First-principles data

Q: What does DFT-r2SCAN give for Mo5N6 (#193)?
A: The average volume per atom is 10 Å3/atom.

Task: estimate the DFT-r2SCAN result for BaNi3Se4 (#2).
Answer: density 6.02 g/cm^3, energy relative to competing phases 38 meV atom⁻¹ and cohesive energy Ec 4.08 eV/atom

Q: What does DFT-r2SCAN give for Ta3Pt4C (P4/nmm)?
A: The average volume per atom is 15 Å3/atom.

Q: What does DFT-r2SCAN give for MnPO4 (Pnma)?
A: The ΔEf is -2.3 eV/atom.